Simulation summary

| compound | symmetry | case | functional | remark | result |
|---|---|---|---|---|---|
| BaOsF6 | R-3m, No. 166 | (11-20) surface, slab thickness = 11.3 Å | DFT (PBEsol) | - | largest spin moment on one atom 1.176 μB |
| Ta2MoN3 | P-62m, No. 189 | - | r2SCAN meta-GGA | - | lattice constant a 5.173 Å; lattice constant c 2.893 Å |
| FePt3Ni2 | P-1, No. 2 | - | PBEsol+DMFT | - | largest lasting moment of a d shell in the paramagnet 2.834 μB; largest instantaneous moment of a d shell 2.990 μB |
| NaCd2InS4 | I-42m | (100) surface, 12.1 Å film | r2SCAN meta-GGA | - | ionization potential 6.05 eV |
| InGaNAs | P3m1, No. 156 | (11-20) surface, slab thickness = 5.6 Å | r2SCAN meta-GGA | - | surface energy 0.73 J/m² |
| wurtzite cadmium telluride | P6_3mc, No. 186 | neutral antisite Cd on the Te sublattice, periodic cell with 36 atoms | r2SCAN meta-GGA | doubtful: the moment doesn't fit the electron count, so bands are partly filled on this k-mesh | net spin moment of the cell 1.249 μB; largest spin moment on one atom 0.108 μB |
| TiAlN2 | R-3m, No. 166 | - | HSE06 hybrid DFT | - | density of states within about 0.2 eV of the Fermi level 0.240 states/eV per atom; mean Fermi velocity 6.744 10⁵ m/s |
| MgP2 | Cmce, No. 64 | - | DFT-LDA | - | calculated widest gap near the Fermi level 0.461 eV; calculated gap between filled and empty levels 0.461 eV |
| Pd3AuBi6Sb2 | R-3, No. 148 | Ag atom occupying an Au lattice site, 1 in every 4 substituted | r2SCAN meta-GGA | - | density of states within about 0.4 eV of the Fermi level 0.425 states/eV per atom |
| RbScTe2 | R-3m | (11-20) surface, 6.4 Å film | r2SCAN+D3(BJ)-ATM | - | electron affinity 3.14 eV |
| Pd9AuIn2 | P4/mmm, No. 123 | neutral vacant In site, periodic cell with 24 atoms | r2SCAN meta-GGA | - | density of states within about 0.4 eV of the Fermi level 0.894 states/eV per atom |
| CuCr5Se8 | I-4m2, No. 119 | Co atom occupying a Cr lattice site (4-fold site), 1 in every 10 substituted | HSE06 hybrid DFT | - | substitution energy -0.09 eV |
| Sr6RhSb2 | - | (10-10) slab, thickness ≈ 8 Å, indices referred to the ordered cell, Ca substituted for the outermost Sr | PBEsol+D3(BJ)-ATM | - | work function 2.96 eV |
| KSrNb2O6F | Immm | neutral O vacancy (site 2 of 4), 44-atom cell, from the pure elements | SevenNet-0 (machine-learned potential) | - | defect formation energy 5.21 eV |
| ordered In0.75Al0.25As | Cm, No. 8 | neutral vacant In site (site 2 of 6), periodic cell with 48 atoms | r2SCAN+D3(BJ) | doubtful: the moment doesn't fit the electron count, so bands are partly filled on this k-mesh | net spin moment of the cell 0.651 μB; largest spin moment on one atom 0.136 μB |
| Zn2Cr3AlSe8 | R-3m, No. 166 | neutral vacant Zn site, periodic cell with 28 atoms | r2SCAN meta-GGA | doubtful: the moment doesn't fit the electron count, so bands are partly filled on this k-mesh | net spin moment of the cell 16.47 μB; largest spin moment on one atom 3.019 μB |